Calculated properties

the loss of one Cl atom from adsorbed MoCl4 to the Mo(321) surface, leaving MoCl3* and Cl*, at an aluminum precoverage of 5.4 atoms per nm² (slab cell with a surface area of 1.11 nm²) was studied in rev-vdW-DF2 (remark: this method missed its lab check on clean surfaces' barriers; it may split as it lands), where its activation barrier from the adsorbed reactant equals 0.10 eV.